Simulation summary

Task: estimate the HSE result for NbTa2Hf3C6 (space group No. 156).
Answer: DOS within ~0.4 eV of E_F 0.202 states/eV per atom

Q: What does HSE give for a (101) film of LaSc5Zn4 (about 10 Å thick (on the ordered crystal's own axes), with Zr for the outermost Sc)?
A: The calculated band gap is 0.00 eV.

Q: What does optB86b-vdW+U+SOC give for LaCrF6 (space group Fm-3m)?
A: The magnetization M is 0.37 μB/atom.

Task: estimate the GGA-PBEsol result for Na substituting for Al in Ti2AlN (space group P63/mmc) (1 in 8).
Answer: DOS within ~0.4 eV of E_F 0.529 states/eV per atom

Q: What does r²SCAN give for the neutral point defect Na_{Sb} in Ba3NaSbO6 (space group No. 167) (44-atom simulation cell)?
A: The mean radial shift ⟨Δr⟩ of the defect's first neighbours (negative if inward) is 0.226 Å and the maximum atomic displacement in the host lattice is 0.276 Å.

Q: What does N12 give for copper cobaltite (space group No. 227)?
A: The DOS within ~0.4 eV of E_F is 0.772 states/eV per atom, the spin polarisation of the electronic states near the Fermi level is -29.90 % and the maximum local spin moment is 0.279 μB.

Task: estimate the GGA-PBEsol result for ordered Cd0.6Zn0.4S (100) (space group No. 5) (4.5 Å thick film).
Answer: surface energy γ 0.70 J m-2

Q: What does GGA-PBEsol give for the point defect Ga_{Zn} (4-fold site) in Zn3LaN3 (space group No. 194) (1 in every 18 substituted) (remark: doubtful)?
A: The net magnetic moment of the simulation cell (spin only) is 0.250 μB and the maximum local spin moment is 0.032 μB.

Task: estimate the DFT-LDA result for the point defect Au_{Ag} in Zn2Ag2Ca (space group No. 139) (1 in every 10 substituted) (remark: doubtful: it includes the strain energy of another functional's geometry).
Answer: substitutional energy -0.62 eV

Q: What does DFT-LDA give for the neutral point defect S_{Br} in a sheet of ZrSHBr (48-atom simulation cell)?
A: The calculated max. energy gap near E_F is 2.047 eV and the calculated occupied-unoccupied gap is 0.000 eV.

Q: What does HSE give for cadmium(II) sulfide (11-20) (space group No. 160) (10.3 Å thick film)?
A: The electron affinity is 3.97 eV.
In the lab, CdS (P63mc) shows an electron affinity of 4.5 eV.

Q: What does PET-MAD-S 1.6 (machine-learned potential) give for Au2Mg2Ba2SiGe3 (space group No. 5)?
A: The shear modulus (VRH average) is 40.36 GPa, the aggregate Young's modulus Y (VRH) is 99.19 GPa, the highest Γ-point phonon frequency of the simulation cell is 305.6 cm⁻¹, the excess enthalpy over a mechanical mixture of I-4m2 BaMgAuSi2 and I-4m2 BaMgAuGe2 is -0.763 meV per atom, the polycrystalline Poisson's ratio ν (Hill average) is 0.229 and the v_L (polycrystal) is 4.050 km s⁻¹.

Q: What does HSE give for the neutral point defect S_{Ge} (site 3 of 5) in SnGe5SSe5 (space group No. 6) (24-atom simulation cell)?
A: The calculated occupied-unoccupied gap is 0.000 eV.

Task: estimate the r²SCAN+D3(BJ)-ATM result for the neutral point defect H_{i} in SnZn8Mg3 (space group No. 156) (36-atom supercell, elemental reference states).
Answer: formation enthalpy 0.76 eV

Q: What does HSE12 give for a film with its surfaces parallel to the (100) planes of potassium manganese trifluoride (~9 Å thick) (remark: not the ground state)?
A: The maximum local spin moment is 4.461 μB.

Q: What does r²SCAN+D3(BJ) give for the neutral point defect H_{i} in Be4NaAs3 (space group No. 123) (64-atom simulation cell)?
A: The net magnetic moment of the simulation cell (spin only) is 1 μB.

Q: What does GGA-PBEsol give for the point defect Fe_{Co} (site 1 of 4) in Pd2Co3 (space group No. 187) (Fe doping level: 5.56%)?
A: The DOS within ~0.4 eV of E_F is 1.082 states/eV per atom, the spin polarisation of the electronic states near the Fermi level is -56.12 %, the net magnetic moment of the simulation cell (spin only) is 35.6 μB and the maximum local spin moment is 2.796 μB.

Q: What does r²SCAN give for the point defect In_{Ga} (next to 8 Ga and 4 La) in Ga6ScLa (space group No. 123) (1 in every 24 substituted)?
A: The DOS within ~0.4 eV of E_F is 0.417 states/eV per atom.

Task: estimate the MACE-MPA-0+D3(BJ) (machine-learned potential) result for BaSb2B2O7 (space group No. 155).
Answer: V/N 13.9 Å^3/atom

Q: What does r²SCAN give for the point defect Cl_{S} (4-fold site) in trivanadium tetrasulfide (space group No. 176) (Cl doping level: 12.5%)?
A: The a-axis length is 9.221 Å, the unit-cell edge length c is 3.204 Å, the mean distance between the dopant and its 4 nearest neighbours is 2.490 Å and the volumetric strain based on volume per atom is 1.095 %.

Task: estimate the r²SCAN result for RhAsTe (001) (space group No. 198) (9.2 Å thick film).
Answer: surface energy γ 0.92 J m-2

Q: What does r²SCAN give for Ag5Au (10-10) (space group No. 189) (12.9 Å thick film)?
A: The DOS within ~0.2 eV of E_F is 0.248 states/eV per atom.

Q: What does r²SCAN give for NbHf4C2N3 (space group No. 107)?
A: The ΔH_f is -1.52 eV per atom.

Q: What does HSE give for ZrBa2Li2S5 (010) (space group No. 12) (6.0 Å thick film)?
A: The ionisation energy is 4.99 eV.